DFT results

HSE06 on r2SCAN geometries predicts that a Ga atom (neighbours O at 1.83, 1.84 and 1.87 Å; H at 1.64 Å; nearest metal Ga at 3.18 Å; 1.64 Å from the defect) at an O vacancy holding one H (charge +1; as H on metal; the missing O was bonded to 2 In and 2 Ga; nearest metals Ga at 1.8 Å, Ga at 2.1 Å, In at 2.5 Å, In at 2.5 Å and Zn at 3.2 Å) in In-Ga-Zn oxide (amorphous, 4:2:3 metal atomic ratio) (remark: such values missed their lab check; a learned potential made the glass) has a ⁷¹Ga quadrupolar coupling constant C_Q of 22.6 MHz and an EFG tensor asymmetry of 0.46. B2GP-PLYP-D3(BJ)//ωB97X-D3(BJ) predicts that PtCl4 → PtCl3 + Cl (gas phase) (remark: not checked against measurements) has a BDE(0 K) of 1.94 eV.